Computed values

- La3IrSb5 (P63/mcm): r²SCAN+rVV10 V/N 27.3 Å³/atom
- NbNi8InGa6(110) (Pm-3m): DFT-r2SCAN r2SCAN molecular adsorption energy of CH4 -0.30 eV
- BiAlSnO6 (P42nm): r²SCAN+rVV10 V/N 11.4 Å³/atom
- weberite-type Cd2Sb2O7: r²SCAN+rVV10 K0 177 GPa